First-principles data

## LiAcPuO5 [C2/c, No. 15]
r²SCAN+U results
total magnetic moment per atom: 0.0 μ_B/atom

## SrCrFeP2 [I-4m2]
DFT-r2SCAN results
total magnetic moment per atom: 0.0 μ_B/atom

## Ba2YO4 [I4/mmm, No. 139]
DFT-r2SCAN results
total magnetic moment per atom: 0.1 μ_B/atom

## Cu2Ti3O8 [C2/m, No. 12]
DFT-r2SCAN results
total magnetic moment per atom: 0.0 μ_B/atom